Relaxed structures from a DFT study of Nb on Si's site at the perfect screw dislocation in Si (Fd-3m)

They can include metastable forms and reference structures, such as a clean host or a free molecule. Learned potentials proposed many of the starting structures, and made any amorphous part.

The defect in the dipole's cell (NbSi575, net moment 1 μB), relaxed in r2SCAN:
576
Lattice="20.3435 -18.8596 1.9249 19.8426 18.8596 -1.9245 0 0 15.3992" pbc="T T T"
Si 28.888 9.816 -0.936
Si 13.272 6.642 -0.653
Si 13.267 9.008 -0.739
Si 26.653 9.075 -0.718
Si 15.493 9.792 -0.574
Si 15.485 12.152 -0.553
Si 24.41 13.002 -0.568
Si 17.764 5.878 -0.466
Si 24.441 5.91 -0.522
Si 19.971 9.037 -0.495
Si 22.195 9.839 -0.53
Si 22.186 12.198 -0.483
Si 17.711 12.937 -0.458
Si 19.984 6.68 -0.448
Si 17.797 3.523 -0.322
Si 17.688 15.291 -0.33
Si 19.904 16.101 -0.296
Si 13.576 -0.451 0.049
Si 26.71 -0.365 0.049
Si 15.742 0.367 -0.03
Si 39.063 0.384 0.013
Si 19.851 18.453 -0.04
Si 5.597 0.438 0.082
Si 24.653 -3.505 0.387
Si 13.505 -2.811 0.36
Si 5.489 2.783 0.358
Si 34.538 3.492 0.42
Si 26.876 -2.696 0.525
Si 28.818 0.524 0.48
Si 11.32 -3.702 0.647
Si 32.327 2.676 0.588
Si 7.721 3.509 0.605
Si 11.306 -6.021 0.726
Si 7.712 5.884 0.696
Si 29.142 -6.653 0.811
Si 30.004 6.693 0.893
Si 9.923 9.023 0.948
Si 30.018 9.045 0.948
Si 9.926 6.658 1.036
Si 9.053 -6.685 1.054
Si 31.345 -5.837 1.12
Si 31.33 -3.45 1.161
Si 27.759 6.005 1.197
Si 12.154 9.783 1.153
Si 12.208 2.682 1.344
Si 27.747 3.686 1.269
Si 14.404 5.862 1.324
Si 25.544 9.846 1.256
Si 25.543 12.211 1.31
Si 6.761 -2.668 1.383
Si 16.63 6.653 1.429
Si 23.327 6.697 1.414
Si 16.617 9.011 1.371
Si 23.318 9.056 1.378
Si 18.842 9.806 1.426
Si 14.37 12.923 1.368
Si 4.542 -3.493 1.504
Si 33.57 -2.773 1.501
Si 14.426 3.499 1.482
Si 21.106 5.898 1.486
Si 18.829 12.162 1.465
Si 21.05 12.963 1.464
Si 10.291 -0.549 1.606
Si 18.92 2.735 1.64
Si 25.567 2.785 1.551
Si 21.133 3.541 1.622
Si 21.02 15.317 1.603
Si 33.502 -0.431 1.838
Si 23.343 -0.385 1.928
Si 2.198 0.411 1.911
Si 12.411 0.357 1.883
Si 19.005 0.384 1.901
Si 25.508 0.428 1.865
Si 35.72 0.366 1.928
Si 16.794 -0.428 1.952
Si 6.675 -0.342 2.031
Si 19.165 -16.124 2.191
Si 21.375 -15.308 2.206
Si 21.281 -3.541 2.204
Si 16.832 -2.782 2.185
Si 23.492 -2.728 2.247
Si 21.351 -12.953 2.335
Si 19.089 -6.699 2.338
Si 21.307 -5.895 2.343
Si 14.62 -3.587 2.291
Si 35.671 2.707 2.284
Si 4.364 3.57 2.285
Si 16.89 -12.212 2.383
Si 23.569 -12.149 2.406
Si 16.879 -9.856 2.431
Si 23.566 -9.792 2.436
Si 19.1 -9.054 2.383
Si 14.632 -5.942 2.424
Si 14.668 -13.011 2.485
Si 25.789 -6.628 2.501
Si 10.156 -2.773 2.515
Si 12.414 -9.088 2.636
Si 25.786 -8.983 2.568
Si 12.417 -6.74 2.638
Si 28.038 -3.489 2.561
Si 31.156 3.498 2.614
Si 28.024 -5.858 2.68
Si 8.816 2.866 2.652
Si 31.154 5.859 2.731
Si 8.711 0.56 2.932
Si 28.769 0.582 2.919
Si 28.89 9.834 2.926
Si 32.496 -6.723 3.044
Si 7.933 -5.868 3.046
Si 11.059 5.851 3.029
Si 30.252 -2.747 3.144
Si 28.904 2.888 3.123
Si 13.271 9.008 3.134
Si 7.946 -3.499 3.16
Si 11.064 3.485 3.176
Si 13.281 6.645 3.212
Si 26.662 6.709 3.187
Si 26.662 9.068 3.162
Si 24.439 5.925 3.344
Si 15.499 9.784 3.282
Si 22.191 9.831 3.317
Si 15.488 12.14 3.307
Si 24.406 12.992 3.274
Si 34.703 -3.582 3.415
Si 17.756 5.872 3.381
Si 19.979 6.673 3.399
Si 19.967 9.031 3.352
Si 22.183 12.189 3.364
Si 17.709 12.938 3.399
Si 36.918 -2.786 3.539
Si 3.389 -2.726 3.486
Si 15.566 2.708 3.47
Si 17.784 3.515 3.526
Si 24.461 3.572 3.476
Si 17.682 15.294 3.533
Si 22.25 2.762 3.572
Si 19.897 16.102 3.564
Si 3.238 -0.385 3.828
Si 36.886 -0.434 3.795
Si 26.745 -0.339 3.763
Si 15.619 0.363 3.83
Si 22.298 0.413 3.843
Si 39.088 0.381 3.844
Si 19.824 18.45 3.843
Si 13.392 -0.456 3.932
Si 20.108 -0.402 3.864
Si 5.405 0.43 3.903
Si 32.508 0.365 3.873
Si 22.498 -16.099 4.105
Si 18.042 -15.342 4.15
Si 17.95 -3.568 4.124
Si 20.16 -2.755 4.099
Si 30.393 -0.552 4.129
Si 24.632 -3.494 4.231
Si 13.493 -2.801 4.211
Si 5.474 2.789 4.21
Si 18.012 -12.987 4.286
Si 24.688 -12.936 4.333
Si 20.231 -12.181 4.271
Si 20.222 -9.824 4.309
Si 22.443 -9.021 4.346
Si 15.755 -6.725 4.336
Si 22.435 -6.662 4.293
Si 17.972 -5.923 4.256
Si 26.85 -2.674 4.345
Si 34.527 3.488 4.268
Si 15.759 -9.081 4.372
Si 24.656 -5.855 4.382
Si 32.31 2.68 4.433
Si 13.541 -12.236 4.456
Si 26.911 -12.154 4.499
Si 13.54 -9.884 4.515
Si 26.909 -9.799 4.507
Si 11.26 -3.525 4.463
Si 7.659 3.681 4.491
Si 11.266 -5.901 4.564
Si 7.669 6 4.562
Si 29.137 -9.045 4.745
Si 29.14 -6.688 4.664
Si 30.019 6.652 4.722
Si 9.925 9.02 4.8
Si 30.02 9.015 4.787
Si 9.049 -6.664 4.916
Si 9.921 6.664 4.882
Si 31.395 -6.023 4.963
Si 31.412 -3.708 4.994
Si 12.153 9.778 5.038
Si 27.806 5.88 5.068
Si 25.532 9.861 5.107
Si 6.771 -2.701 5.205
Si 12.217 2.652 5.224
Si 27.82 3.506 5.167
Si 14.405 5.844 5.183
Si 16.621 9.004 5.226
Si 23.311 9.06 5.233
Si 25.53 12.218 5.165
Si 14.37 12.907 5.23
Si 4.549 -3.509 5.343
Si 33.59 -2.816 5.35
Si 14.435 3.479 5.343
Si 21.099 5.902 5.338
Si 16.631 6.644 5.284
Si 23.318 6.703 5.272
Si 18.846 9.803 5.277
Si 18.837 12.161 5.314
Si 21.06 12.966 5.313
Si 25.587 2.778 5.403
Si 21.036 15.323 5.449
Si 8.693 0.53 5.454
Si 18.913 2.737 5.488
Si 21.126 3.546 5.474
Si 33.663 -0.461 5.702
Si 6.574 -0.375 5.736
Si 18.987 0.385 5.743
Si 25.683 0.436 5.704
Si 16.791 -0.429 5.764
Si 23.462 -0.377 5.779
Si 2.191 0.406 5.815
Si 35.827 0.353 5.777
Si 12.308 0.326 5.878
Si 19.171 -16.129 6.035
Si 16.827 -2.782 6.027
Si 21.381 -15.319 6.053
Si 14.617 -3.593 6.138
Si 21.28 -3.535 6.056
Si 23.492 -2.724 6.099
Si 35.677 2.692 6.12
Si 4.359 3.566 6.141
Si 21.354 -12.963 6.184
Si 16.885 -12.213 6.235
Si 19.098 -9.053 6.235
Si 19.089 -6.697 6.191
Si 21.307 -5.891 6.194
Si 14.665 -13.016 6.341
Si 23.572 -12.161 6.256
Si 16.878 -9.856 6.282
Si 23.562 -9.806 6.284
Si 25.777 -6.665 6.341
Si 14.632 -5.948 6.266
Si 25.788 -9.025 6.41
Si 12.409 -6.732 6.441
Si 27.992 -3.515 6.374
Si 8.824 2.755 6.36
Si 12.407 -9.09 6.459
Si 28 -5.88 6.518
Si 10.164 -2.884 6.51
Si 31.137 3.465 6.481
Si 30.379 -0.618 6.601
Si 31.137 5.836 6.583
Si 30.253 -2.922 6.828
Si 10.272 -0.578 6.782
Si 28.891 9.807 6.767
Si 7.916 -5.865 6.908
Si 11.042 5.851 6.876
Si 32.491 -6.731 6.956
Si 7.916 -3.499 7.041
Si 11.032 3.482 7.001
Si 26.66 6.708 6.994
Si 13.273 8.986 6.994
Si 26.659 9.061 6.99
Si 28.949 2.673 7.084
Si 13.275 6.626 7.065
Si 15.498 9.778 7.136
Si 24.41 13.003 7.134
Si 17.763 5.878 7.237
Si 24.442 5.916 7.188
Si 19.971 9.037 7.207
Si 22.194 9.839 7.172
Si 15.495 12.135 7.163
Si 22.186 12.198 7.219
Si 17.716 12.932 7.248
Si 34.691 -3.602 7.281
Si 3.412 -2.725 7.329
Si 15.584 2.711 7.332
Si 24.46 3.56 7.32
Si 19.983 6.68 7.255
Si 36.903 -2.792 7.405
Si 22.248 2.757 7.416
Si 17.797 3.524 7.383
Si 17.695 15.287 7.378
Si 19.908 16.1 7.407
Si 32.384 0.287 7.577
Si 3.372 -0.381 7.685
Si 20.107 -0.403 7.703
Si 26.699 -0.389 7.728
Si 36.843 -0.446 7.702
Si 15.742 0.368 7.675
Si 22.324 0.406 7.671
Si 39.041 0.373 7.724
Si 19.848 18.451 7.661
Si 13.576 -0.451 7.752
Si 5.597 0.438 7.784
Si 22.491 -16.099 7.966
Si 18.043 -15.345 7.993
Si 17.944 -3.564 7.974
Si 20.157 -2.756 7.95
Si 28.854 0.425 8.007
Si 18.013 -12.992 8.132
Si 20.23 -12.186 8.116
Si 22.427 -6.674 8.141
Si 17.965 -5.922 8.107
Si 24.618 -3.524 8.07
Si 13.506 -2.811 8.062
Si 5.489 2.783 8.059
Si 34.521 3.457 8.102
Si 24.687 -12.938 8.193
Si 20.219 -9.831 8.157
Si 15.751 -9.086 8.223
Si 22.438 -9.03 8.194
Si 15.745 -6.727 8.188
Si 24.646 -5.879 8.224
Si 26.829 -2.726 8.205
Si 13.524 -12.238 8.306
Si 11.32 -3.703 8.349
Si 32.311 2.61 8.26
Si 7.72 3.509 8.306
Si 26.902 -12.138 8.398
Si 13.523 -9.872 8.362
Si 26.901 -9.79 8.385
Si 11.306 -6.024 8.428
Si 7.711 5.885 8.398
Si 29.126 -6.692 8.507
Si 29.136 -9.048 8.595
Si 30.02 6.646 8.578
Si 30.022 9.012 8.644
Si 9.925 6.659 8.739
Si 9.92 9.024 8.654
Si 9.055 -6.691 8.757
Si 31.34 -5.919 8.828
Si 31.302 -3.557 8.867
Si 27.76 3.621 8.911
Si 27.779 5.96 8.903
Si 12.147 9.792 8.874
Si 12.207 2.682 9.047
Si 14.406 5.856 9.037
Si 25.546 9.843 8.955
Si 25.544 12.209 9.01
Si 6.762 -2.666 9.084
Si 16.631 6.651 9.135
Si 23.328 6.699 9.12
Si 16.62 9.008 9.08
Si 23.318 9.058 9.081
Si 18.844 9.806 9.129
Si 14.367 12.922 9.072
Si 4.543 -3.492 9.205
Si 33.539 -2.839 9.2
Si 25.576 2.76 9.249
Si 14.426 3.496 9.189
Si 21.107 5.898 9.189
Si 18.833 12.161 9.169
Si 21.053 12.964 9.166
Si 10.29 -0.549 9.305
Si 18.924 2.734 9.343
Si 21.138 3.541 9.327
Si 21.025 15.318 9.305
Si 33.39 -0.509 9.557
Si 35.641 0.32 9.638
Si 2.196 0.413 9.611
Si 12.409 0.357 9.584
Si 19.003 0.383 9.615
Si 25.614 0.411 9.607
Si 16.792 -0.43 9.659
Si 23.417 -0.385 9.651
Si 6.678 -0.341 9.731
Si 19.16 -16.134 9.885
Si 21.37 -15.316 9.905
Si 21.282 -3.542 9.906
Si 16.833 -2.785 9.887
Si 21.344 -12.962 10.035
Si 19.087 -6.704 10.038
Si 21.306 -5.898 10.044
Si 14.62 -3.591 9.993
Si 23.497 -2.735 9.95
Si 35.667 2.668 9.954
Si 4.365 3.575 9.986
Si 16.878 -12.229 10.081
Si 23.562 -12.159 10.106
Si 16.872 -9.869 10.13
Si 23.556 -9.804 10.135
Si 19.094 -9.062 10.083
Si 14.63 -5.948 10.124
Si 14.655 -13.039 10.179
Si 25.765 -6.652 10.194
Si 27.972 -3.551 10.211
Si 10.155 -2.773 10.215
Si 12.412 -9.1 10.336
Si 25.773 -9 10.265
Si 12.415 -6.749 10.339
Si 31.147 3.437 10.328
Si 27.995 -5.898 10.367
Si 8.816 2.869 10.352
Si 31.137 5.817 10.444
Si 29.295 -0.16 10.475
Si 30.084 -2.543 10.588
Si 8.713 0.563 10.632
Si 28.892 9.825 10.615
Si 7.933 -5.869 10.745
Si 11.058 5.856 10.733
Si 32.483 -6.708 10.774
Si 28.834 2.825 10.791
Si 13.267 9.019 10.843
Si 7.946 -3.499 10.859
Si 11.064 3.489 10.878
Si 13.279 6.652 10.919
Si 26.669 6.693 10.877
Si 26.666 9.057 10.856
Si 24.445 5.915 11.042
Si 15.497 9.792 10.986
Si 22.191 9.833 11.018
Si 15.485 12.15 11.012
Si 24.407 12.995 10.971
Si 34.697 -3.582 11.12
Si 17.757 5.871 11.084
Si 19.978 6.674 11.099
Si 19.969 9.031 11.053
Si 22.185 12.191 11.065
Si 17.709 12.941 11.099
Si 36.915 -2.79 11.241
Si 3.393 -2.722 11.186
Si 15.567 2.702 11.171
Si 17.785 3.514 11.226
Si 24.479 3.559 11.175
Si 17.686 15.297 11.231
Si 22.264 2.755 11.271
Si 19.9 16.104 11.262
Si 26.989 -0.42 11.423
Si 3.243 -0.381 11.524
Si 36.864 -0.438 11.492
Si 15.613 0.359 11.531
Si 22.332 0.405 11.546
Si 39.075 0.379 11.539
Si 19.83 18.454 11.533
Si 13.386 -0.458 11.632
Si 20.13 -0.406 11.564
Si 32.319 0.257 11.611
Si 5.408 0.436 11.601
Si 22.498 -16.097 11.804
Si 18.035 -15.36 11.843
Si 17.954 -3.572 11.826
Si 20.168 -2.759 11.803
Si 24.629 -3.517 11.932
Si 13.491 -2.803 11.91
Si 5.477 2.795 11.91
Si 18.002 -13.001 11.983
Si 24.692 -12.93 12.033
Si 20.223 -12.19 11.97
Si 20.215 -9.832 12.009
Si 22.437 -9.029 12.047
Si 15.752 -6.733 12.036
Si 22.43 -6.672 11.994
Si 17.971 -5.929 11.957
Si 26.848 -2.727 12.045
Si 34.598 3.479 11.955
Si 15.752 -9.093 12.071
Si 24.651 -5.871 12.083
Si 13.528 -12.265 12.152
Si 26.915 -12.141 12.2
Si 13.532 -9.904 12.215
Si 26.914 -9.783 12.208
Si 11.259 -3.527 12.162
Si 32.368 2.803 12.226
Si 7.662 3.69 12.191
Si 11.265 -5.903 12.261
Nb 30.237 1.429 12.275
Si 7.673 6.011 12.261
Si 29.143 -9.015 12.445
Si 29.139 -6.65 12.357
Si 30.014 6.66 12.419
Si 9.926 9.047 12.497
Si 30.018 9.022 12.482
Si 9.049 -6.67 12.611
Si 31.349 -5.823 12.609
Si 31.309 -3.435 12.581
Si 9.924 6.685 12.581
Si 12.136 9.855 12.712
Si 27.809 5.888 12.769
Si 25.532 9.864 12.797
Si 6.772 -2.698 12.903
Si 12.217 2.651 12.923
Si 27.8 3.517 12.861
Si 14.406 5.842 12.88
Si 16.621 9.007 12.925
Si 23.313 9.059 12.929
Si 25.53 12.219 12.859
Si 14.357 12.953 12.915
Si 4.55 -3.506 13.041
Si 33.556 -2.745 13.012
Si 14.435 3.477 13.041
Si 21.1 5.901 13.034
Si 16.63 6.647 12.983
Si 23.319 6.701 12.966
Si 18.846 9.805 12.976
Si 18.838 12.163 13.013
Si 21.06 12.968 13.012
Si 25.593 2.747 13.104
Si 21.036 15.325 13.148
Si 8.694 0.533 13.153
Si 18.915 2.735 13.184
Si 21.129 3.545 13.167
Si 6.575 -0.373 13.434
Si 33.638 -0.389 13.409
Si 18.985 0.382 13.431
Si 25.808 0.397 13.35
Si 16.79 -0.433 13.457
Si 23.539 -0.383 13.458
Si 2.195 0.411 13.508
Si 35.827 0.365 13.477
Si 12.306 0.326 13.577
Si 19.168 -16.131 13.733
Si 16.827 -2.784 13.725
Si 21.38 -15.317 13.752
Si 14.617 -3.594 13.836
Si 21.295 -3.532 13.76
Si 23.515 -2.725 13.806
Si 35.692 2.697 13.845
Si 4.362 3.573 13.84
Si 21.356 -12.961 13.882
Si 16.885 -12.217 13.934
Si 19.098 -9.054 13.934
Si 19.092 -6.696 13.892
Si 21.313 -5.89 13.896
Si 14.659 -13.018 14.041
Si 23.575 -12.155 13.956
Si 16.876 -9.858 13.982
Si 23.569 -9.797 13.985
Si 25.792 -6.645 14.046
Si 14.631 -5.95 13.964
Si 25.796 -9.009 14.112
Si 12.408 -6.733 14.139
Si 28.021 -3.474 14.079
Si 8.825 2.758 14.057
Si 12.407 -9.091 14.157
Si 28.017 -5.843 14.223
Si 10.163 -2.883 14.208
Si 31.135 3.55 14.237
Si 31.122 5.9 14.304
Si 30.346 -0.346 14.386
Si 30.245 -2.694 14.506
Si 10.271 -0.576 14.482
Si 32.459 -6.621 14.608
Si 7.916 -5.865 14.602
Si 11.042 5.857 14.57
Si 7.915 -3.498 14.737
Si 11.033 3.487 14.697
Si 26.648 6.727 14.686
Si 28.926 2.697 14.812
Si 34.671 -3.549 14.954
Si 3.412 -2.724 15.027
Si 15.585 2.71 15.028
Si 24.456 3.551 15.012
Si 36.899 -2.777 15.093
Si 22.244 2.756 15.11
Si 22.326 0.402 15.327
Si 32.402 0.371 15.33
Si 3.372 -0.38 15.382
Si 20.107 -0.405 15.38
Si 36.873 -0.431 15.389
Si 20.158 -2.755 15.646
Si 22.493 -16.095 15.665
Si 18.054 -15.336 15.694
Si 17.945 -3.563 15.672
Si 18.017 -12.983 15.832
Si 20.236 -12.179 15.815
Si 22.439 -6.664 15.843
Si 17.966 -5.92 15.806
Si 24.693 -12.93 15.892
Si 20.225 -9.824 15.857
Si 15.753 -9.08 15.922
Si 22.446 -9.02 15.894
Si 15.746 -6.723 15.887
Si 24.662 -5.862 15.931
Si 13.527 -12.228 16.011
Si 26.908 -12.125 16.097
Si 13.526 -9.863 16.061
Si 26.911 -9.774 16.085
Si 29.144 -9.019 16.298
